Within harmonic transition-state theory on RPBE//rev-vdW-DF2, the reaction Ir(EtCp)(chd)* + O* → Ir(chd)* + cyclo[C(CH2CH3)(O)CHCHCHCH]* on Ir(211) (chd: 1,3-cyclohexadiene) (remark: a much lower path may exist; only an estimate, as no saddle converged) is found to have a log10 of the backward rate constant in s⁻¹ (300 °C, per site at unit coverages) of -24.2. the reaction SiH₂I₂* → SiHI₂* + H* on Ni/Si-terminated NiSi(111) with 1.9 dmap (1-dimethylamino-2-propoxide) per nm² preadsorbed (1.54 nm² cell, dmap: 1-dimethylamino-2-propoxide) was studied in harmonic transition-state theory on r2SCAN+rVV10//rev-vdW-DF2 (remark: the same calculation in rev-vdW-DF2 missed its lab check on clean surfaces' barriers; the layer rearranges into a lower form than its reference; the layer has a lower arrangement that the search missed), where its log10 of the backward rate constant in s⁻¹ (300 °C, per site at unit coverages) equals 1.0.